DFT results

Q: What does r2SCAN meta-GGA give for Zn5AgCu [P4/mmm, No. 123]?
A: The abs. cross section per particle volume (small sphere in water, 400–700 nm) is 16 μm²/μm³ and the abs. cross section per particle volume (small sphere in water, 700–1350 nm) is 1.4 μm²/μm³.